crystal  case  theory  remark  result
cleavage of hydrogen from surface-bound Mo(OH)Cl4, with MoOCl4 and H both staying adsorbed, on Mo3Si(110) terminated by silicon  -  r2SCAN+rVV10//rev-vdW-DF2  this method puts whole depositions too far uphill  Δ_rE for separately adsorbed species 0.21 eV
dissociation step *Si(CH3)3 → *Si(CH3)2 + *CH3 on the (0001) facet of Ru  -  RPBE//rev-vdW-DF2  not checked against measurements  Δ_rE for separately adsorbed species -0.43 eV
Si(100)-(2×1), with one H on each dimer atom  reaction Si-H* + Hf(NEtMe)4 → Si-Hf(NEtMe)3* + HNEtMe (Hf(NEtMe)4 = tetrakis(ethylmethylamido)hafnium), 1.18 nm² cell  optB88-vdW//r2SCAN+rVV10  not checked against measurements  reaction energy to the adsorbed products, relative to the separated reactants -0.68 eV; ΔE, separated reactants → separated products -0.35 eV; desorption energy E_des of the gas-phase product 0.33 eV
the reaction Si3H8* → SiH3SiH2* + SiH3* on Si-terminated TaSi2(10-12) precovered with 9.2 Cl per nm²  1.53 nm² cell  optB88-vdW//rev-vdW-DF2  not checked against measurements; the surface itself rearranges; it may split as it lands; the layer rearranges into a higher form than its reference, and a lower one may exist; may include a further rebuilding of the surface; the layer is metastable  Δ_rE for separately adsorbed species 1.62 eV
a-Al2O3 (7.2 OH/nm²)  reaction [C2H3O2]* + MoOCl4 → Cl* + [C2H3O2]MoOCl3* at a full inhibitor layer of acetic acid (bound by AcOH + OH* → C2H3O2* + H2O; 5.4 per nm²), 1.11 nm² cell  rev-vdW-DF2//r2SCAN+rVV10  not checked against measurements; one patch of a glass that a learned potential made; other bonds change too; the reference layer relaxed to a lower form; the slab has a lower form  reaction energy to the adsorbed products, relative to the separated reactants 0.62 eV
hydroxylated monoclinic ZrO2(-111), with 4.5 bridging OH per nm²  reaction O-[C3H9Si]* + MoO2Cl2 → O-MoO2Cl* + [C3H9Si]Cl at a full inhibitor layer of (dimethylamino)trimethylsilane (bound by SiMe3(NMe2) + H* → SiC3H9* + C2H7N; 3.0 per nm²), 1.33 nm² cell  HSE06-D3(BJ)//r2SCAN+rVV10  not checked against measurements  reaction energy to the adsorbed products, relative to the separated reactants -1.31 eV; ΔE, separated reactants → separated products -0.97 eV
loss of one Cl atom from adsorbed AlHCl to the surface, forming AlH* and Cl*, on Al-terminated CuAl2(001) (θ phase)  -  rev-vdW-DF2  this method puts whole depositions too far uphill  Δ_rE for separately adsorbed species 0.02 eV
Mo(110) + 3.6 Cl nm⁻² (terrace)  etch step *MoOCl3 + *Cl → MoOCl4(g) (the Mo is an adatom, and takes Cl from the terrace), 1.12 nm² cell  r2SCAN+rVV10  not checked against measurements  reaction energy to the separated products 7.35 eV; ΔE_rxn with the product adsorbed in its lowest-energy form found 0.55 eV; negative of the adsorption energy of the gaseous product in its most stable adsorbed form found 6.80 eV
step in which adsorbed NH3 and adsorbed I react to give adsorbed NH2 and adsorbed HI on Ni/Si-terminated NiSi(111)  -  rev-vdW-DF2  not checked against measurements  Δ_rE for separately adsorbed species 1.41 eV
hydroxylated m-HfO2(001) (7.6 bridging OH nm⁻²)  reaction O-H* + (O)2Hf(NEtMe)2* → (O)3Hf(NEtMe)* + HNEtMe (later ligand exchange; following O-H* + Hf(NEtMe)4 → O-Hf(NEtMe)3* + HNEtMe and then O-H* + O-Hf(NEtMe)3* → (O)2Hf(NEtMe)2* + HNEtMe; the grafted Hf is bonded to three O of the surface), 1.06 nm² cell  r2SCAN+rVV10  not checked against measurements; may be largely strain  reaction energy to the separated products 0.93 eV; ΔE_r to the adsorbed product state, prior to desorption -0.38 eV; desorption energy E_des (gaseous product) 1.30 eV
4H-SiC(0001), with one H on each top Si atom  etch step F2(g) → F (on the site's neighbour H) + F (on the site's own Si), with the surface's Si-H parted, which frees HF (the first reaction of F2 near the Si-C back bond of (*C)3SiH), 0.98 nm² cell  RPBE//r2SCAN+rVV10  not checked against measurements; on the hexagonally stacked one of this polytype's two terraces  reaction energy ΔE_r (product relative to isolated reactants) -6.60 eV
a-Al2SiO5  reaction Si-O + HF → Si-F + H-O of one molecule with one Si-O bond, mean over 3 typical bonds  r2SCAN on r2SCAN+rVV10 geometries  the same calculation in r2SCAN+rVV10 missed its lab check on reaction energies; a learned potential made the glass; the search is unsure in glasses with a metal; at some sites it includes a lasting rearrangement of the glass  energy change on reaction, starting from the free gas and the gas-free glass (negative when favoured) 0.12 eV
amorphous MoO3 slab with a surface OH density of 4.1 per nm², modeling the native oxide on molybdenum  reaction O-H* + HfCpCl3 → O-Hf(C5H5)Cl2* + HCl (HfCpCl3 = trichloro(cyclopentadienyl)hafnium), 1.46 nm² cell  rev-vdW-DF2//r2SCAN+rVV10  not checked against measurements; one patch of a glass that a learned potential made  reaction energy to the adsorbed products, relative to the separated reactants -0.47 eV; ΔE, separated reactants → separated products 0.05 eV; desorption energy E_des of the gas-phase product 0.52 eV
reaction iPr-amd* → CH3CH(CH3)NC(CH2)NCH(CH3)CH3* + H* on Si-terminated CoSi2(111)  iPr-amd: N,N'-diisopropylacetamidinate  optB88-vdW//rev-vdW-DF2  not checked against measurements  Δ_rE for separately adsorbed species 0.18 eV
a-Si3N4 with 4.3 NH2/nm² and 4.3 NH/nm²  reaction N-H* + MoO2Cl2 → N-MoO2Cl* + HCl at a full inhibitor layer of butylamine (bound by BuNH2 → C4H11N*; 1.7 per nm²), less one molecule per cell,, 1.16 nm² cell  rev-vdW-DF2//r2SCAN+rVV10  not checked against measurements; its edge-sharing tetrahedra may be unusually reactive; one patch of a glass that a learned potential made; the slab has a lower form  ΔE, separated reactants → separated products -0.51 eV
reaction Ta(N(CH3)2)3(NH3)* → Ta(N(CH3)2)3* + NH3* on N-terminated ε-TaN(10-11)  -  RPBE//rev-vdW-DF2  this method puts whole depositions too far uphill  Δ_rE for separately adsorbed species -1.29 eV